formula; symmetry; method; lattice constant a [Å]; unit-cell edge length b [Å]; lattice parameter c [Å]; angle β between lattice vectors a and c [degrees]
Ba6BiB3S12; P2_1/c; rVV10; 12.983; 21.255; 8.435; 101.63